Calculated properties

crystal & space group & theory & formation enthalpy [eV atom⁻¹] \\
\hline
ordered BaGe$_{0.5}$Si$_{0.5}$N$_{2}$ & Cmc2$_{1}$ & DFT-r2SCAN & -1.02 \\
PtCuBe$_{4}$ & F$\bar{4}$3m & DFT-r2SCAN & -0.42 \\